r2SCAN meta-GGA gives N at the coincidence interface of W(001) with TiN(001) (most stable interstitial site, one solute atom per 0.80 nm², matched at 8:9 surface cells, rotated by 45°, TiN strained by -0.2% and -0.2%) (remark: not checked against measurements; an idealized interface, with no sites tried inside the TiN) a segregation energy from an interstitial site in bulk W (negative if bound) of -3.39 eV.
r2SCAN meta-GGA predicts that bcc W symmetric tilt Σ9 (114)/[1-10] GB with O solute (most stable interstitial site, one solute atom per 0.85 nm²) (remark: this method missed its lab check) has a segregation energy from an interstitial site in bulk W (negative if bound) of -3.14 eV.